ZnInSn(110) surface (space group F-43m), 9.3 Å slab
functional: r²SCAN
mean distance to the nearest neighbour: 2.828 Å
distance between the film's outermost nuclei: 7.219 Å
shortest distance between two atoms: 2.774 Å

RbCo₃O₆(010) surface (space group C2/m), 8.4 Å slab
functional: HSE
largest spin moment on one atom: 2.144 μB

IrPdCo₂Si₂ (space group P4mm)
functional: SevenNet-l3i5 (machine-learned potential)
elastic constant C44: 70.84 GPa
Poisson's ratio (Hill average): 0.383
longitudinal speed of sound in a polycrystal: 5.517 km/s
transverse speed of sound in a polycrystal: 2.405 km/s
elastic Debye temperature: 347.7 K

MoSn₄S₁₀ (space group C2/m), ultrathin sheet, thickness 1 layer
functional: r2SCAN+rVV10
formation energy: -0.52 eV per atom

KNaLaTaO₅ (space group P4/nmm), Mo-for-Ta substitution, 1 of 4 replaced
functional: TASK
computed widest gap near the Fermi level: 3.020 eV
computed gap between filled and empty levels: 1.538 eV

ordered TiPtCuIn₀.₅Al₀.₅ (space group P-4m2), Hf-for-Ti substitution (14-fold site), 1 of 8 replaced
functional: MACE-MPA-0 (machine-learned potential)
substitution energy: -0.38 eV

YAgSeTe (space group Cmm2), neutral vacancy on the Y sublattice (next to 4 Se and 2 Te), 32-atom supercell
functional: GGA-PBEsol
computed widest gap near the Fermi level: 0.672 eV
computed gap between filled and empty levels: 0.000 eV

Ba₅V₅O₁₄ (space group P-3m1)
functional: r²SCAN
density of states within about 0.4 eV of the Fermi level: 0.264 states/eV per atom
spin polarisation near the Fermi level: 96.57 %
largest spin moment on one atom: 1.770 μB

LiInMn₄Rh₆ (space group I4/mmm)
functional: r²SCAN
computed band gap: 0.00 eV

Ca₃MgC₆ (space group Pm)
functional: r²SCAN
bulk modulus: 71 GPa

Rb₂LiVF₆ (space group Fm-3m), Co-for-vanadium substitution, 1 of 4 replaced
functional: MS-PBEl
remark: doubtful: the average over energy may be far from the value at the Fermi level itself, and can even change the other way
density of states within about 0.4 eV of the Fermi level: 0.332 states/eV per atom
spin polarisation near the Fermi level: 36.39 %

Mg₅Bi, film, in (10-10) orientation,, ~8 Å thick ({11-20} of the parent hexagonal lattice), outermost Mg replaced by Cd
functional: GGA-PBEsol
work function: 3.81 eV

Ta₂W₄CN₅ (space group P3m1)
functional: LDA
remark: doubtful: it includes the strain energy of another functional's geometry
formation energy: -0.87 eV per atom

ScCoC₂, film, in (100) orientation,, film thickness ~12 Å
functional: rev-vdW-DF2
computed band gap: 0.00 eV

lutetium disilicate(010) surface (space group P2₁/c), 5.3 Å slab
functional: HSE
ionization potential: 7.45 eV

SrCaZnP₂ (space group Cmc2₁)
functional: r²SCAN
mean electron effective mass: 0.34 electron masses

CaZnO₂(10-10) surface (space group P3₁21), 6.3 Å slab
functional: r2SCAN+D3(BJ)
computed band gap: 2.74 eV

VSnSSe₃ (space group Pm), ultrathin sheet, 2-layer
functional: r2SCAN+D3(BJ)
remark: doubtful
work function: 5.83 eV

Ti₂TaMoAl₈ (space group Pmm2), Hg-for-Al substitution (site 3 of 8), 1 of 16 replaced
functional: PET-OMat-S (machine-learned potential)
substitution energy: 1.44 eV

PdAu₇ (space group Fm-3m), Pt-for-Pd substitution, 1 of 4 replaced
functional: optPBE-vdW
density of states within about 0.4 eV of the Fermi level: 0.295 states/eV per atom

ordered In₀.₆₂₅Ga₀.₃₇₅P₀.₁₂₅As₀.₈₇₅ (space group Pmm2), Si-for-Ga substitution (next to 3 As and 1 P), 1 of 6 replaced
functional: r2SCAN+SOC
remark: doubtful: it includes the strain energy of another functional's geometry
substitution energy: 1.39 eV

MgLu₂Ge₂ (space group P4/mbm)
functional: optB88-vdW
density of states within about 0.2 eV of the Fermi level: 0.266 states/eV per atom

Cd6S5Te (space group C2), (100) surface, 6.3 Å film
functional: HSE06@PBE
computed smallest direct gap: 2.291 eV

Ta5Cu4Ge4 (space group I4/m)
functional: PET-OMat-S (machine-learned potential)
volume: 15.1 Å³ per atom

Pd₃Ag₄(010) surface (space group Immm), 5.9 Å slab
functional: EAM (force field)
surface energy: 1.21 J/m²

Sr₂Pd₄CuGe₃ (space group C222), Fe-for-Pd substitution (site 2 of 3), 1 of 12 replaced
functional: r²SCAN
lattice constant a: 6.116 Å
lattice constant b: 6.179 Å
lattice constant c: 10.21 Å
mean distance from the doped site to its 4 nearest neighbours: 2.444 Å
change in volume per atom: -0.654 %

Cd4ZnS5 (space group Imm2), (100) surface, 8.1 Å film
functional: HSE
computed smallest direct gap: 2.796 eV

BaMnPF(100) surface (space group P4/nmm), 3.9 Å slab
functional: HSE
work function: 2.71 eV

Hf6CN5 (space group C2/m), (100) surface, 13.5 Å film
functional: MACE-MPA-0 (machine-learned potential)
surface energy: 1.27 J/m²

V₄Co₅RhPt₂ (space group Cm)
functional: r²SCAN
mean distance from Rh to its 12 nearest neighbours: 2.606 Å
mean distance from Co to its 12 nearest neighbours: 2.577 Å

SrAg2GeSi (space group I4mm)
functional: HISS
computed band gap: 0.00 eV

Zr₃Pd₄P₄ (space group Immm), neutral vacancy on the P sublattice (8-fold site), 33-atom supercell, referenced to the pure elements
functional: HSE
remark: doubtful: it includes the strain energy of another functional's geometry
formation energy: 2.46 eV